Calculated properties

LAK on r²SCAN geometries predicts that a Ga atom (bonded to 4 O; 3.85 Å from the defect) at interstitial H (charge -1; as a hydroxyl; nearest metals Ga at 2.5 Å, Ga at 2.6 Å, Zn at 2.6 Å, Zn at 2.9 Å and Zn at 3.4 Å) in amorphous Ga-Zn-O with Ga:Zn = 1:1 (remark: such values missed their lab check; a learned potential made the glass; metals trap two of the electrons; includes a lasting rearrangement of the glass) has a quadrupole coupling C_Q of ⁷¹Ga of 12.7 MHz.